{"compound": "In3Ga3As5Sb", "space_group": "Pmm2", "system": "zinc dopant on an indium site (ZnIn) (next to 4 As), 1 in 6", "method": "DFT-r2SCAN", "a [Å]": 4.176, "cell length b [Å]": 12.43, "c lattice constant [Å]": 5.993, "avg. dopant–NN distance (4 neighbors) [Å]": 2.474, "ΔV/V (per-atom volumes) [%]": -2.264}
{"compound": "Mo2CoNi", "space_group": "I4/mmm", "method": "DFT-r2SCAN", "a [Å]": 3.744, "c lattice constant [Å]": 7.399}
{"compound": "Sc4C2SbP", "space_group": "P-6m2", "system": "tin dopant on an antimony site (SnSb), 1 in 4", "method": "DFT-r2SCAN", "a [Å]": 3.411, "c lattice constant [Å]": 13.50, "avg. dopant–NN distance (12 neighbors) [Å]": 3.295, "ΔV/V (per-atom volumes) [%]": 0.148}
{"compound": "Au7Ag6", "space_group": "R-3m", "method": "DFT-r2SCAN", "a [Å]": 5.481, "c lattice constant [Å]": 27.86}
{"compound": "Ba2In2Bi2P", "space_group": "C2/m", "system": "antimony dopant on a bismuth site (SbBi), 1 in 8", "method": "DFT-r2SCAN", "a [Å]": 13.16, "cell length b [Å]": 4.362, "c lattice constant [Å]": 8.680, "avg. dopant–NN distance (5 neighbors) [Å]": 3.271, "ΔV/V (per-atom volumes) [%]": -0.618}
{"compound": "Nb2V2C3", "space_group": "R3m", "system": "B substituting for C (site 1 of 3), 1 in 12", "method": "DFT-r2SCAN", "a [Å]": 3.077, "c lattice constant [Å]": 28.78, "avg. dopant–NN distance (6 neighbors) [Å]": 2.193, "ΔV/V (per-atom volumes) [%]": 0.665}
{"compound": "HfZrTi2N4", "space_group": "R-3m", "system": "oxygen dopant on a nitrogen site (ON) (next to 3 Hf and 3 Ti), 6.25% O", "method": "DFT-r2SCAN", "a [Å]": 3.128, "c lattice constant [Å]": 30.38, "avg. dopant–NN distance (6 neighbors) [Å]": 2.290, "ΔV/V (per-atom volumes) [%]": 0.246}
{"compound": "LaYAuZn", "space_group": "F-43m", "method": "DFT-r2SCAN", "a [Å]": 7.359}
{"compound": "Zr3SSe5", "space_group": "P3m1", "system": "niobium dopant on a zirconium site (NbZr) (site 1 of 3), 1 in 12", "method": "r2SCAN+D3(BJ)", "a [Å]": 3.741, "c lattice constant [Å]": 18.34, "avg. dopant–NN distance (6 neighbors) [Å]": 2.572, "ΔV/V (per-atom volumes) [%]": -1.425}
{"compound": "Ti2Ta2Zn", "space_group": "Fmmm", "method": "DFT-r2SCAN", "a [Å]": 3.572, "cell length b [Å]": 4.310, "c lattice constant [Å]": 21.96, "volumetric mass density [g/cm³]": 10.27, "average nearest-neighbour interatomic distance [Å]": 2.776, "minimum interatomic distance [Å]": 2.760}
{"compound": "Ir2RhCo3", "space_group": "P3m1", "method": "DFT-PBEsol", "a [Å]": 2.631, "c lattice constant [Å]": 12.45, "volumetric mass density [g/cm³]": 14.78, "average nearest-neighbour interatomic distance [Å]": 2.515, "minimum interatomic distance [Å]": 2.437}
{"compound": "Hf2CoNiSi2", "space_group": "R3m", "method": "DFT-r2SCAN", "a [Å]": 4.077, "c lattice constant [Å]": 19.91}
{"compound": "Hf4ZrS6Se4", "space_group": "P3m1", "method": "r2SCAN+D3(BJ)", "a [Å]": 3.686, "c lattice constant [Å]": 30.03}
{"compound": "In3Ga2Al2As7", "space_group": "P1", "method": "DFT-r2SCAN", "a [Å]": 4.135, "cell length b [Å]": 9.275, "c lattice constant [Å]": 10.15}
{"compound": "V10Ge7", "space_group": "P-31m", "system": "antimony dopant on a germanium site (Sb_Ge) (12-fold site), 1 in 14", "method": "DFT-r2SCAN", "a [Å]": 7.402, "c lattice constant [Å]": 5.036, "avg. dopant–NN distance (12 neighbors) [Å]": 2.781, "ΔV/V (per-atom volumes) [%]": 1.547}
{"compound": "Ba4TaRu3O12", "space_group": "R-3m", "method": "DFT-r2SCAN", "a [Å]": 5.770, "c lattice constant [Å]": 28.60}